Computed values

Within HSE, Ti2Nb3CN4 (P-6m2) is found to have a calculated energy gap of 0.00 eV. Within GGA-PBEsol, InGa4As2N2Sb (Cm) is found to have a calculated energy gap of 0.00 eV. NiYScSiO6 (R3) was studied in GGA-PBEsol, where its calculated energy gap equals 1.55 eV. Within B3PW91, SrPdO3 (C2/m) is found to have a calculated energy gap of 3.35 eV.